Simulation summary

Within PW91, tetragonal Sr2ZrTiO6 (I4/m) (P = 2 GPa) is found to have a computed band gap of 2.63 eV.
trigonal SiGe (P-3m1) was studied in DFT (PBEsol), where its formation energy equals 0.03 eV per atom.
orthorhombic Ag5In3Sb4 (Pmm2) was studied in DFT-LDA, where its density of states within about 0.4 eV of the Fermi level equals 0.369 states/eV per atom.
monoclinic Ga2AlSb3 (Pm) (-1% [001] uniaxial strain) was studied in MS2, where its computed smallest direct gap equals 0.572 eV.
Within DFT (PBE), tetragonal V2OSeI2 (P4mm) is found to have a volume of 24.7 Å³ per atom.
An isolated sheet of ReMoSe4 was studied in DFT (PBEsol), where its density of states within about 0.2 eV of the Fermi level equals 0.425 states/eV per atom.
orthorhombic CuAl3 (Cmmm) was studied in DFT (PBEsol), where its density of states within about 0.2 eV of the Fermi level equals 0.344 states/eV per atom.
Within DFT (PBEsol), rhombohedral LaBiTi2O6 (R32) (P = 7.5 GPa) is found to have a lattice constant a of 5.594 Å, a lattice constant c of 12.80 Å, a density of 7.747 g/cm³ and a mean distance to the nearest neighbour of 2.057 Å.